DFT results

amorphous HfO2 surface bearing 6.7 OH groups per nm², tetrakis(ethylmethylamido)hafnium adsorbed on a full inhibitor layer of butanethiol (bound by BuSH + OH* → C4H9S* + H2O; 3.3 per nm²), less one molecule per cell,, lateral cell area: 1.19 nm² by r2SCAN+rVV10 (remark: not checked against measurements; one patch of a glass that a learned potential made) → molecular adsorption energy (negative if bound) -1.14 eV
gallium zinc oxide (amorphous, 1 Ga per 5 Zn), Zn atom (bonded to 4 O; 3.72 Å from the defect) (the higher in coupling of 2 such) at an O vacancy holding two H (charge +2; as one H on metal and a hydroxyl; the missing O was bonded to 2 Ga and 1 Zn; nearest metals Ga at 1.4 Å, Zn at 1.9 Å, Ga at 2.3 Å, Zn at 3.6 Å and Zn at 3.6 Å) by LAK on r2SCAN geometries (remark: such values missed their lab check; a learned potential made the glass; includes a lasting rearrangement of the glass; the sign means little, as η is near 1) → quadrupole coupling C_Q of ⁶⁷Zn -16.0 MHz
pair of neutral Cr and Lu atoms in vacuum, state: lowest found, energy reference: free atoms by scalar-relativistic MP2 (remark: not checked against measurements; far from CCSD(T), as second order isn't enough) → interaction energy (1.2 Å apart) 39.28 eV, interaction energy (1.3 Å apart) 22.22 eV, interaction energy (1.5 Å apart) 6.134 eV
pristine W(110), Mo(CO)6 adsorbed on a full inhibitor layer of CF3COOH (bound by CF3COOH → C2OF3* + O* + ½ H2; 3.4 per nm²), less one molecule per cell,, 1.48 nm² surface unit cell, gas-phase pressure of 10 Pa by transition-state theory on optB88-vdW//r2SCAN+rVV10 (remark: not checked against measurements; the adsorbed precursor has a lower state, perhaps behind a barrier; with estimated vibrations) → log10 of the equilibrium fractional coverage by the intact molecule, ignoring reactions (250 °C) -5.6
dinickel silicide (110) in Pnma, No. 62, outer planes as cut: Ni/Ni/Si/Si at depths of 0.0/0.4/0.5/0.7 Å, axes: 5.0 × 3.7 × 7.0 Å by r2SCAN+rVV10//rev-vdW-DF2 (remark: not checked against measurements) → surface energy 2.5 J/m²
the aqueous cleavage of the B-O bond of B(OH)2-OSi(OH)3 (a cluster model of borosilicate glass) by HF with H3O⁺, 3 further explicit waters, etchant at 1 mol/L, its parts already together, associative path by r2SCAN-D4/SMD//B3LYP-D4 (remark: this method missed its lab check; the change with temperature is unreliable) → log10 of the Eyring rate per bond in s⁻¹ (80 °C, 1 mol/L of preassociated etchant) 4.9
molybdenum monophosphide in P-6m2, No. 187, free-standing 1.12 nm thick (10-10) film, thickness: 8 atomic layers, non-equivalent faces, top termination: P, top-side adsorbate: H (ordered, 9.7 atoms/nm²), T = 300 K, J ∥ [1-210] by PBEsol on rescaled r2SCAN geometries (remark: not checked against measurements) → ballistic conductance per width 7.49 G₀/nm, ballistic conductance per cross-sectional area 0.521 ×10¹⁵ S/m², ratio to the bulk's ballistic conductance per area 0.830, ratio to the bulk's conductivity (at the same constant relaxation time) 0.578, ratio to the clean film's ballistic conductance (along the same crystal direction) 0.922
C11b-phase WSi2 bicrystal boundary of symmetric tilt type, with grain boundary plane (203) and rotation axis [010] by PBEsol (remark: not checked against measurements; a lower structure may exist) → grain boundary energy 2.137 J/m²